[DFT (LDA)] simple cubic bismuth in Pm-3m: electronic density of states near the Fermi level (within about 0.2 eV) = 0.532 states/eV per atom, average electron speed at the Fermi level = 17.53 10⁵ m/s